Task: estimate the DFT (PBEsol) result for Cd₃Be₂Te₅ (Imm2, No. 44).
Answer: enthalpy of formation -0.33 eV atom⁻¹